Calculated properties

Q: What does PET-OMat-S (machine-learned potential) give for VCsP2S7 (C2)?
A: The heat of formation is -0.63 eV per atom.

Q: What does DFT (LDA) give for Ag3Au2 (R-3m) (remark: doubtful: it includes the strain energy of another functional's geometry)?
A: The heat of formation is -0.01 eV per atom.